DFT results

gaseous GeBrI2 (name: bromodiiodogermyl radical) was studied in binary-encounter-Bethe (BEB) theory on Hartree-Fock orbitals with an ωB97M-V threshold (remark: not checked against measurements), where its total electron impact ionisation cross-section at 70 eV equals 17.0 Å², its total electron impact ionisation cross-section at 100 eV equals 15.5 Å², its total electron impact ionisation cross-section at 200 eV equals 11.3 Å², its total electron impact ionisation cross-section at 500 eV equals 6.17 Å² and its total electron impact ionisation cross-section at 1000 eV equals 3.63 Å².

gaseous SiCl2(AsH3) (name: (arsine)dichlorosilicon) was studied in binary-encounter-Bethe (BEB) theory on Hartree-Fock orbitals with an ωB97M-V threshold (remark: not checked against measurements), where its total electron impact ionisation cross-section at 70 eV equals 14.6 Å², its total electron impact ionisation cross-section at 100 eV equals 13.7 Å², its total electron impact ionisation cross-section at 200 eV equals 10.2 Å², its total electron impact ionisation cross-section at 500 eV equals 5.73 Å² and its total electron impact ionisation cross-section at 1000 eV equals 3.40 Å².

gaseous NHSiMe3 (name: trimethylsilylaminyl radical) was studied in binary-encounter-Bethe (BEB) theory on Hartree-Fock orbitals with an ωB97M-V threshold (remark: not checked against measurements), where its total electron impact ionisation cross-section at 70 eV equals 13.6 Å², its total electron impact ionisation cross-section at 100 eV equals 13.2 Å², its total electron impact ionisation cross-section at 200 eV equals 10.4 Å², its total electron impact ionisation cross-section at 500 eV equals 6.07 Å² and its total electron impact ionisation cross-section at 1000 eV equals 3.66 Å².

Within binary-encounter-Bethe (BEB) theory on Hartree-Fock orbitals with an ωB97M-V threshold, gaseous C2HCl3 (name: trichloroethylene) (remark: not checked against measurements) is found to have a total electron impact ionisation cross-section at 70 eV of 12.6 Å², a total electron impact ionisation cross-section at 100 eV of 12.3 Å², a total electron impact ionisation cross-section at 200 eV of 9.64 Å², a total electron impact ionisation cross-section at 500 eV of 5.59 Å² and a total electron impact ionisation cross-section at 1000 eV of 3.37 Å².

gaseous Zn(OH)(acac) (name: (acetylacetonato)(hydroxo)zinc) was studied in binary-encounter-Bethe (BEB) theory on Hartree-Fock orbitals with an ωB97M-V threshold (remark: not checked against measurements), where its total electron impact ionisation cross-section at 70 eV equals 16.7 Å², its total electron impact ionisation cross-section at 100 eV equals 17.1 Å², its total electron impact ionisation cross-section at 200 eV equals 14.7 Å², its total electron impact ionisation cross-section at 500 eV equals 9.30 Å² and its total electron impact ionisation cross-section at 1000 eV equals 5.86 Å².

Within binary-encounter-Bethe (BEB) theory on Hartree-Fock orbitals with an ωB97M-V threshold, gaseous ZnCl(dmp) (name: chloro(3-dimethylaminopropyl)zinc) (remark: not checked against measurements) is found to have a total electron impact ionisation cross-section at 70 eV of 20.5 Å², a total electron impact ionisation cross-section at 100 eV of 20.1 Å², a total electron impact ionisation cross-section at 200 eV of 16.4 Å², a total electron impact ionisation cross-section at 500 eV of 9.94 Å² and a total electron impact ionisation cross-section at 1000 eV of 6.15 Å².

Within binary-encounter-Bethe (BEB) theory on Hartree-Fock orbitals with an ωB97M-V threshold, gaseous LaH3 (name: lanthanum trihydride) (remark: not checked against measurements; Hartree-Fock's electronic state may differ from DFT's) is found to have a total electron impact ionisation cross-section at 70 eV of 8.07 Å², a total electron impact ionisation cross-section at 100 eV of 7.35 Å², a total electron impact ionisation cross-section at 200 eV of 5.35 Å², a total electron impact ionisation cross-section at 500 eV of 2.95 Å² and a total electron impact ionisation cross-section at 1000 eV of 1.74 Å².

Within binary-encounter-Bethe (BEB) theory on Hartree-Fock orbitals with an ωB97M-V threshold, gaseous Ru(PF3)3 (name: tris(trifluorophosphine)ruthenium) (remark: not checked against measurements; Hartree-Fock's electronic state may differ from DFT's; a ground state's spin is unsure) is found to have a total electron impact ionisation cross-section at 70 eV of 18.5 Å², a total electron impact ionisation cross-section at 100 eV of 19.7 Å², a total electron impact ionisation cross-section at 200 eV of 17.8 Å², a total electron impact ionisation cross-section at 500 eV of 11.6 Å² and a total electron impact ionisation cross-section at 1000 eV of 7.39 Å².

Within binary-encounter-Bethe (BEB) theory on Hartree-Fock orbitals with an ωB97M-V threshold, gaseous As(SiH3)3 (name: tris(silyl)arsine) (remark: not checked against measurements) is found to have a total electron impact ionisation cross-section at 70 eV of 16.8 Å², a total electron impact ionisation cross-section at 100 eV of 15.5 Å², a total electron impact ionisation cross-section at 200 eV of 11.3 Å², a total electron impact ionisation cross-section at 500 eV of 6.22 Å² and a total electron impact ionisation cross-section at 1000 eV of 3.67 Å².

Within binary-encounter-Bethe (BEB) theory on Hartree-Fock orbitals with an ωB97M-V threshold, gaseous MoBr2 (name: molybdenum dibromide) (remark: not checked against measurements; Hartree-Fock's electronic state may differ from DFT's) is found to have a total electron impact ionisation cross-section at 70 eV of 12.8 Å², a total electron impact ionisation cross-section at 100 eV of 12.0 Å², a total electron impact ionisation cross-section at 200 eV of 9.20 Å², a total electron impact ionisation cross-section at 500 eV of 5.25 Å² and a total electron impact ionisation cross-section at 1000 eV of 3.15 Å².

gaseous MnMe(CO)4 (name: tetracarbonyl(methyl)manganese) was studied in binary-encounter-Bethe (BEB) theory on Hartree-Fock orbitals with an ωB97M-V threshold (remark: not checked against measurements; Hartree-Fock's electronic state may differ from DFT's), where its total electron impact ionisation cross-section at 70 eV equals 15.7 Å², its total electron impact ionisation cross-section at 100 eV equals 16.2 Å², its total electron impact ionisation cross-section at 200 eV equals 14.0 Å², its total electron impact ionisation cross-section at 500 eV equals 8.90 Å² and its total electron impact ionisation cross-section at 1000 eV equals 5.58 Å².

Within binary-encounter-Bethe (BEB) theory on Hartree-Fock orbitals with an ωB97M-V threshold, gaseous CdO (name: cadmium monoxide) (remark: not checked against measurements; spin-contaminated) is found to have a total electron impact ionisation cross-section at 70 eV of 5.56 Å², a total electron impact ionisation cross-section at 100 eV of 5.62 Å², a total electron impact ionisation cross-section at 200 eV of 4.87 Å², a total electron impact ionisation cross-section at 500 eV of 3.12 Å² and a total electron impact ionisation cross-section at 1000 eV of 1.97 Å².

Within binary-encounter-Bethe (BEB) theory on Hartree-Fock orbitals with an ωB97M-V threshold, gaseous Si(NCO)2 (name: bis(isocyanato)silicon) (remark: not checked against measurements) is found to have a total electron impact ionisation cross-section at 70 eV of 10.5 Å², a total electron impact ionisation cross-section at 100 eV of 10.6 Å², a total electron impact ionisation cross-section at 200 eV of 8.83 Å², a total electron impact ionisation cross-section at 500 eV of 5.41 Å² and a total electron impact ionisation cross-section at 1000 eV of 3.34 Å².

Within binary-encounter-Bethe (BEB) theory on Hartree-Fock orbitals with an ωB97M-V threshold, gaseous HfF3 (name: hafnium trifluoride) (remark: not checked against measurements; Hartree-Fock's electronic state may differ from DFT's) is found to have a total electron impact ionisation cross-section at 70 eV of 6.04 Å², a total electron impact ionisation cross-section at 100 eV of 6.41 Å², a total electron impact ionisation cross-section at 200 eV of 5.82 Å², a total electron impact ionisation cross-section at 500 eV of 3.83 Å² and a total electron impact ionisation cross-section at 1000 eV of 2.44 Å².

Within binary-encounter-Bethe (BEB) theory on Hartree-Fock orbitals with an ωB97M-V threshold, gaseous SbH3 (name: antimony trihydride) (remark: not checked against measurements) is found to have a total electron impact ionisation cross-section at 70 eV of 5.92 Å², a total electron impact ionisation cross-section at 100 eV of 5.37 Å², a total electron impact ionisation cross-section at 200 eV of 3.84 Å², a total electron impact ionisation cross-section at 500 eV of 2.08 Å² and a total electron impact ionisation cross-section at 1000 eV of 1.22 Å².

gaseous GeH2(OMe) (name: dihydrido(methoxo)germanium) was studied in binary-encounter-Bethe (BEB) theory on Hartree-Fock orbitals with an ωB97M-V threshold (remark: not checked against measurements), where its total electron impact ionisation cross-section at 70 eV equals 8.33 Å², its total electron impact ionisation cross-section at 100 eV equals 8.08 Å², its total electron impact ionisation cross-section at 200 eV equals 6.38 Å², its total electron impact ionisation cross-section at 500 eV equals 3.73 Å² and its total electron impact ionisation cross-section at 1000 eV equals 2.26 Å².